crystal & space group & method & result \\
\hline
MoTe₂Se₂Br & P1̄, triclinic & r2SCAN+rVV10 & molybdenum 4d occupation number per atom 5.3; band center ε_4d − E_VBM of occupied Mo states -2.58 eV; tellurium 5s occupation number per atom 1.9; band center ε_5s − E_VBM of occupied Te states -10.97 eV; tellurium 5p occupation number per atom 3.7; band center ε_5p − E_VBM of occupied Te states -3.08 eV \\
RbK₂PuO₅ & Immm, orthorhombic & r2SCAN+U & rubidium 4p occupation number per atom 5.9; band center ε_4p − E_VBM of occupied Rb states -9.50 eV; potassium 3p occupation number per atom 6.0; band center ε_3p − E_VBM of occupied K states -12.13 eV; plutonium 6d occupation number per atom 1.7; band center ε_6d − E_VBM of occupied Pu states -3.04 eV \\
(C₆H₄O₂)(C₆I₂F₄) & P1̄, triclinic & r2SCAN+rVV10 & iodine 5p occupation number per atom 4.8; band center ε_5p − E_VBM of occupied I states -1.69 eV; fluorine 2p occupation number per atom 5.2; band center ε_2p − E_VBM of occupied F states -6.40 eV \\
Cu2NpRuO8 & Cmmm & r2SCAN+U & copper 3d occupation number per atom 9.1; band center ε_3d − E_VBM of occupied Cu states -3.84 eV; neptunium 6d occupation number per atom 1.5; band center ε_6d − E_VBM of occupied Np states -4.35 eV; neptunium 5f occupation number per atom 3.7; band center ε_5f − E_VBM of occupied Np states -1.78 eV \\
Y₈Ge₃AsTe₄ & R3̄m, rhombohedral & r2SCAN+rVV10 & yttrium 4d occupation number per atom 2.0; germanium 4s occupation number per atom 1.4; occupied Ge 4s band centre relative to EF -8.20 eV; germanium 4p occupation number per atom 3.3; occupied Ge 4p band centre relative to EF -1.74 eV; arsenic 4s occupation number per atom 1.5 \\
SrVMoO6 & P1 & r2SCAN+U & vanadium 3d occupation number per atom 2.9; band center ε_3d − E_VBM of occupied V states -3.66 eV; molybdenum 4d occupation number per atom 3.2; band center ε_4d − E_VBM of occupied Mo states -5.91 eV; oxygen 2p occupation number per atom 4.9; band center ε_2p − E_VBM of occupied O states -3.90 eV \\
Rb₃CdF₆ & P2₁/c, monoclinic & r²SCAN & rubidium 4p occupation number per atom 6.0; occupied Rb 4p band centre relative to EF -7.65 eV; cadmium 4d occupation number per atom 9.7; occupied Cd 4d band centre relative to EF -5.66 eV; fluorine 2p occupation number per atom 5.7; occupied F 2p band centre relative to EF -1.55 eV \\
AuPI₃ & P1̄, triclinic & r2SCAN+rVV10 & gold 5d occupation number per atom 9.4; band center ε_5d − E_VBM of occupied Au states -4.88 eV; phosphorus 3p occupation number per atom 3.3; iodine 5p occupation number per atom 5.1; band center ε_5p − E_VBM of occupied I states -2.12 eV \\
CaMg9Pt2 & I41/amd & r²SCAN & platinum 5d occupation number per atom 9.5; occupied Pt 5d band centre relative to EF -3.31 eV \\
LiFeGaF₆ & P4₂nm, tetragonal & r2SCAN+U & iron 3d occupation number per atom 6.1; band center ε_3d − E_VBM of occupied Fe states -3.22 eV; gallium 4s occupation number per atom 0.4; band center ε_4s − E_VBM of occupied Ga states -8.61 eV; gallium 4p occupation number per atom 0.5; band center ε_4p − E_VBM of occupied Ga states -6.65 eV \\
Ra₂NiNpO₆ & Fm3̄m, cubic & r2SCAN+U & oxygen 2p occupation number per atom 4.9; band center ε_2p − E_VBM of occupied O states -2.03 eV \\
Mg8PdSn2 & Immm & r²SCAN & palladium 4d occupation number per atom 9.7; occupied Pd 4d band centre relative to EF -3.47 eV; tin 5s occupation number per atom 1.8; occupied Sn 5s band centre relative to EF -7.72 eV; tin 5p occupation number per atom 4.4; occupied Sn 5p band centre relative to EF -2.89 eV \\